Calculated properties

Q: What does rev-vdW-DF2 give for an ordered monolayer of the sulfonic acid C4H10O3S (R-SO3H → RSO3* + H*, R = butyl, H* on a surface anion) on clean β-Ga2O3(010) (4.37 × 10¹⁴ molecules/cm², 3 per cell)?
A: The tail gauche bond count is 0 per cell, the mean number of adsorbate–substrate bonds is 1.33 per molecule and the mean molecule–substrate oxygen–gallium bond distance is 1.97 angstrom.

Task: estimate the r2SCAN result for a pair of substitutional titanium (replacing ruthenium) and interstitial boron atoms in Ru [P63/mmc] (separated by 4.51 Å, 1 host atom adjacent to both, 6 Ru around B, 96-site supercell).
Answer: shortest boron-ruthenium distance 2.00 angstrom

Q: What does rev-vdW-DF2 give for SiHSi_ads on rhodium (100) (remark: an adsorbate has partly split)?
A: The d(Si_ads–Rh_surf), shortest is 2.31 angstrom, the Si–Si bond distance in the adsorbate is 2.89 angstrom and the intra-adsorbate Si–H bond length is 1.50 angstrom.

Q: What does r2SCAN+rVV10 give for the band of the antisymmetric deformation of CH3 bonded to three Mo (mixed with the umbrella of CH3 bonded to three Mo; the lower in wavenumber of 2 such; one mode per cell) at the reacting site after the step GaMe3 → GaMe2* + Me* on Mo(110) with no preadsorbed species (cell area 1.1 nm²) (remark: not checked against measurements; the product may have lower forms)?
A: The surface-normal component of the infrared intensity per cell is 3.7 km/mol.

Q: What does PBEsol on HSE06 geometries give for N on As's site next to interstitial H in zinc-blende GaAs [F-43m] (charge 0, spin 1/2, about C3v symmetry, nucleus: As with 4 Ga at 2.43 to 2.45 Å, 2.43 Å from the atom with the most spin, mean of 3 alike) (remark: the isotropic part lacks core polarization; in a test radical the isotropic part was over 25% off the all-electron value)?
A: The isotropic part of the ⁷⁵As hyperfine interaction is 52.3 MHz and the b(⁷⁵As) (anisotropic hf term, A∥ = a + 2b) is 13.2 MHz.

Q: What does ωB97M-V/SMD//B3LYP-D4 give for the aqueous oxidation of the Si-H bond of Si-H at a corner of a ten-atom cage cut from silicon and capped with H, as on a (111) face (a cluster model of silicon) by peracetic acid with HF (3 extra waters included explicitly, relative to the preassociated etchant at 1 M, single-step oxidation path) (remark: this method missed its lab check)?
A: The relative electronic energy of the pre-reactive complex (separated reactants set to zero) is -31.2 kJ/mol, the electronic energy of the transition state relative to the separated reactants (Si-O forms, H-O forms, Si-H breaks, O-O breaks and 2 H transfers) is 87.1 kJ/mol and the E_elec(PC) rel. to isolated reactants is -448.1 kJ/mol.

Q: What does r2SCAN+rVV10 give for the etch step (*Ge)GeCl3 + HF(g) → *GeH + GeCl3F(g) (HF breaking the last Ge-Ge back bond) on H/Ge(111) at a coverage of one H on every top-layer Ge atom (1.25 nm² surface cell)?
A: The Ge-F distance at the transition state (a bond that the reaction forms) is 1.99 Å, the Ge-H distance at the transition state (a bond that the reaction forms) is 1.77 Å, the fluorine–hydrogen separation in the transition state for the bond that breaks is 1.35 angstrom, the TS bond distance of the Ge–Ge bond cleaved in the reaction is 2.90 angstrom and the lower limit on the imaginary-mode frequency νi at the saddle point is 994 cm-1.

Task: estimate the r2SCAN+rVV10 on rev-vdW-DF2 geometries result for an ordered monolayer of the phosphonic acid C18H39O3P (R-PO(OH)2 → RPO3H* + H*, R = octadecyl, H* on a surface anion) on bare α-Al2O3(1-102) (4.11 molecules per nm², 1 per cell) (remark: this kind of calculation missed its lab check; such changes were mostly too negative).
Answer: work function change upon coating (vacuum level shift, no band bending) -1.10 eV

Task: estimate the r2SCAN result for an O atom (bonded to 2 In and 1 Ga; 3.07 Å from the defect) at an O vacancy with one H 3.5 Å away (charge -1; as H on metal; the missing O was bonded to 2 In and 1 Zn; the metals nearest to the vacant site are In at 1.6 Å, Zn at 1.7 Å, Zn at 1.8 Å, In at 3.6 Å and Zn at 4.0 Å) in amorphous In-Ga-Zn oxide (In:Ga:Zn = 2:1:2) (remark: not checked against measurements; a learned potential made the glass; metals trap two of the electrons, and in HSE06 such forms are almost never as stable as charge +1; without the cell's charged background, about 0.2 eV higher per unit of positive charge; with the core hole its sign may differ).
Answer: O 1s XPS binding energy shift (initial-state approximation) referenced to the mean of all O sites in the defect-free film 0.08 eV and initial-state O 1s core-level binding energy shift relative to the same atom in the defect-free structure 0.07 eV

Q: What does HSE06 give for P(Si)-H(i) in α-quartz SiO2 [P3221] (total magnetic moment 0 μB for q = 0 and 1 μB for q = -1) (remark: one charge is never the lowest (negative U))?
A: The generalised configuration coordinate offset ΔQ between the 0 and -1 charge states is 5.60 amu^½ Å and the peak atomic displacement for the 0/-1 charge-state pair is 0.64 angstrom.

Task: estimate the HSE06 result for the Si vacancy near the interface of a SiO2 layer on 4H-SiC(11-20) (at a depth of 5.3 Å in the 4H-SiC from interface 1, site bound to 4 C) (remark: one site in one model).
Answer: total spin magnetisation in charge state -3 1 Bohr magnetons, shortest C···C separation across the vacancy, charge state -3 3.33 angstrom and Hirshfeld spin moment of the C atom carrying the most spin, charge state -3 0.55 Bohr magnetons

Q: What does r2SCAN give for FE-phase HfO2 (Pca21) with [Y] = 12.5% of cation sites, compensating [V_O] = 3.12% of O sites and the dopants filling consecutive cation c-planes one by one (stress-free Hf28Y4O62 supercell, uniform polarization switching through the Pbcm phase, oxygen passing through the cation planes) (remark: the same calculation in r2SCAN+rVV10 missed its lab check; a more distorted form of the stress-free polar phase is lower; includes an atom's hop to another site; real films switch at far lower fields)?
A: The intrinsic coercive field from the maximum slope of the switching path, forward is 21.6 MV/cm and the backward-switching intrinsic Ec, from the steepest gradient of the energy–polarization path is 22.3 MV/cm.

Q: What does r2SCAN with semicore states give for an O atom (bonded to 1 Ga and 2 Zn at 1.82 to 1.97 Å) (the lower in coupling of 2 such) in amorphous Ga-Zn oxide (Ga:Zn = 1:5) (defect-free, quenched sample 4) (remark: such values missed their lab check; a learned potential made the glass)?
A: The C_Q (e²qQ/h) of ¹⁷O is 4.03 MHz.

Q: What does rev-vdW-DF2 give for solid Sn(S2CNEt2)4 (molecular crystal, space group C2/c, 2 formula units per primitive cell)?
A: The density ρ is 1.575 g/cm^3, the cell edge length parallel to the unique axis is 15.330 angstrom and the frequency of the lowest optical mode at the Γ point is 25 cm-1.

Q: What does one-shot HSE06 on r2SCAN+rVV10 orbitals and geometries give for a free-standing (101) film of 6 cation layers cut from rutile (P42/mnm) GeO2 (2×1 cell, with 2 HF taken up on each face per 46 Å² cell) (remark: not checked against measurements; sensitive to the arrangement of H; the k-mesh can miss a band edge)?
A: The E_vac − E_CBM(bulk) averaged over both faces is 5.36 eV.

Q: What does rev-vdW-DF2//r2SCAN+rVV10 give for the etch step *Al + *NH + HCl(g) + H2O(g) → *Al-Cl + *NH-H + H2O(g) (HCl splitting its H-Cl bond over Al and NH, with H2O as the proton's relay) on (10-10)-oriented AlN with one Al–OH bond per surface Al and one N–H bond per surface N (0.93 nm² surface cell) (remark: not checked against measurements; a better way to the gas may need less; a higher saddle may lie on the way; a lower path may exist; the saddle covers only a later part of the step; the surface is metastable, as it has a lower form)?
A: The overall Ea (max. rise from any state to a later one, incl. desorption) is 2.57 eV.

Q: What does r2SCAN+rVV10//rev-vdW-DF2 give for *Al(CH3)2 → *Al(CH3) + *CH3 on the Al-terminated (10-11) facet of Ni2Al3 (remark: the same calculation in rev-vdW-DF2 missed its lab check)?
A: The reaction barrier measured from the adsorbed reactant is 0.06 eV.

Task: estimate the binary-encounter-Bethe (BEB) theory on G0W0 levels//ωB97X-D3(BJ) result for gaseous GeS2 (name: germanium disulfide) (remark: not checked against measurements).
Answer: total electron ionization cross section at 100 eV 10.1 Å², total electron ionization cross section at 200 eV 7.36 Å², total electron ionization cross section at 500 eV 4.04 Å² and total electron ionization cross section at 1000 eV 2.38 Å²

Task: estimate the PBEsol ΔSCF on r2SCAN+rVV10 geometries result for a C atom (bonded to H and 2 C; one of 3 alike) of intact adsorbed pyridine on clean In0.5Ga0.5As(110) surface (adsorbate coverage of 0.69 per nm²) (remark: its lab check passed, but had no case like this; the alloy is an ordered stand-in; less sure, as electrons probably drifted into a level that the hole pulls down).
Answer: BE(C 1s) relative to E_vac of the surface prior to adsorption (single-line experimental calibration) 290.29 eV

Q: What does PBEsol on r2SCAN geometries give for beryllium diffusion by exchange with a vacancy in HfB2 [P6/mmm] (on the Hf sublattice, in a pair with one Hf vacancy) (remark: not checked against measurements; activation energies built on it missed their lab check)?
A: The activation energy for migration within the (001) plane is 4.89 eV and the highest saddle-point energy for solute jumps, relative to the most stable solute–vacancy pair is 4.89 eV.

Q: What does RPBE//r2SCAN+rVV10 give for a neutral Be atom on In's site in adsorbate-free InSb(110) (1.80 nm² surface cell) (remark: r2SCAN+rVV10 missed its lab check)?
A: The segregation energy, 6th atomic layer → first (top) atomic layer (negative = favourable) is 0.45 eV, the E(layer 2) − E(layer 6) is 0.16 eV, the 6th-to-3rd-layer segregation energy, negative when segregation is favoured is 0.00 eV and the E_seg, 6th → 4th layer (negative if favorable) is 0.02 eV.

Q: What does r2SCAN give for an O atom (bonded to 2 In and 1 Ga; 2.61 Å from the defect) at interstitial H (charge -1; as H on metal; nearest metals Ga at 1.5 Å, In at 2.0 Å, In at 2.8 Å, Ga at 3.1 Å and In at 3.5 Å) in a-In-Ga-O (cation ratio In:Ga = 1:1) (remark: not checked against measurements; a learned potential made the glass; usually not the lowest form at this charge; without the cell's charged background, about 0.2 eV higher per unit of positive charge; with the core hole its sign may differ)?
A: The O 1s XPS binding energy shift (initial-state approximation) referenced to the mean of all O sites in the defect-free film is -0.07 eV and the initial-state O 1s core-level binding energy shift relative to the same atom in the defect-free structure is 0.03 eV.

Q: What does HSEsol give for Li(Ga)-Li(i) in GaN (energetically preferred configuration in each charge state) (remark: not checked against measurements)?
A: The defect relaxation volume for q = 0 is 5.5 Å3, the slope of the defect formation energy versus biaxial strain in the (001) plane (tensile positive) for charge state 0 is -154 meV/%, the dE_f/dε for uniaxial stress ∥ [100] (ε > 0 in tension, q = 0, min. over orientations) is -59 meV/% and the dE_f/dε for uniaxial stress ∥ [100] (ε > 0 in tension, q = 0, max. over orientations) is -36 meV/%.

Task: estimate the binary-encounter-Bethe (BEB) theory on G0W0 levels//ωB97X-D3(BJ) result for gaseous SnHI2 (name: hydridodiiodotin) (remark: not checked against measurements).
Answer: Maxwellian EII rate coefficient at kT_e = 2 eV 1e-15 m³/s, Maxwellian EII rate coefficient at kT_e = 3 eV 7e-15 m³/s, Maxwellian EII rate coefficient at kT_e = 5 eV 3.7e-14 m³/s and Maxwellian EII rate coefficient at kT_e = 10 eV 1.5e-13 m³/s